1. gaseous SnH2(iPr), name: dihydrido(isopropyl)tin: ωB97X-D3(BJ) Sn-H distance (center to ligand) 1.725 Å, Sn-C distance (center to ligand) 2.163 Å, smallest C-Sn-H angle 108 degrees, largest C-Sn-H angle 109 degrees, H-Sn-H angle 107 degrees
2. gaseous SnHEt2⁻, singlet, anion of: diethylhydridotin: ωB97X-D3(BJ) Sn-H distance (center to ligand) 1.806 Å, Sn-C distance (center to ligand) 2.235 Å, C-Sn-C angle 95 degrees, smallest C-Sn-H angle 94 degrees, largest C-Sn-H angle 95 degrees
3. gaseous SnH2F, name: fluorodihydridotin: ωB97X-D3(BJ) Sn-H distance (center to ligand) 1.718 Å, Sn-F distance 1.934 Å, F-Sn-H angle 103 degrees, H-Sn-H angle 113 degrees
4. gaseous SnH2Cl2⁺, doublet, cation of: dichlorodihydridotin: ωB97X-D3(BJ) Sn-H distance (center to ligand) 1.670 Å, Sn-Cl distance (center to ligand) 2.378 Å, Cl-Sn-Cl angle 68 degrees, Cl-Sn-H angle 110 degrees, H-Sn-H angle 132 degrees
5. gaseous SnH2I2, name: dihydridodiiodotin: ωB97X-D3(BJ) Sn-H distance (center to ligand) 1.693 Å, Sn-I distance (center to ligand) 2.630 Å, H-Sn-H angle 114 degrees, H-Sn-I angle 109 degrees, I-Sn-I angle 108 degrees
6. gaseous SnH2I⁺, singlet, cation of: dihydridoiodotin: ωB97X-D3(BJ) Sn-H distance (center to ligand) 1.679 Å, Sn-I distance 2.530 Å, H-Sn-H angle 123 degrees, H-Sn-I angle 118 degrees
7. gaseous SnHMe⁻, doublet, anion of: hydrido(methyl)tin: ωB97X-D3(BJ) Sn-H distance (center to ligand) 1.804 Å, Sn-C distance 2.244 Å, C-Sn-H angle 93 degrees